Computed values

| compound | space group | theory | result |
|---|---|---|---|
| GaAlO3 | R-3c | a calculation of effective masses (r2SCAN on HSE06's structure, without spin-orbit coupling) | avg. mh* 1.31 mₑ; electron DOS mass 0.30 mₑ; m*e along the lightest axis 0.29 mₑ; maximum directional electron effective mass 0.32 mₑ; energy separation to the next conduction band at the CBM 4.52 eV; DOS effective mass md* for holes 3.54 mₑ |
| ordered Mg0.5Zn0.5O | I4_1/amd | a calculation of effective masses (r2SCAN on HSE06's structure, without spin-orbit coupling) | avg. mh* 0.96 mₑ; electron DOS mass 0.30 mₑ; m*e along the lightest axis 0.30 mₑ; maximum directional electron effective mass 0.31 mₑ; energy separation to the next conduction band at the CBM 3.41 eV; DOS effective mass md* for holes 5.21 mₑ |
| BaAl2Te4 | P4/nbm | r2SCAN+rVV10, averaged at 300 K | avg. mh* 0.81 mₑ |
| FeRuP8 | C2 | r2SCAN, averaged at 300 K | avg. mh* 0.459 mₑ |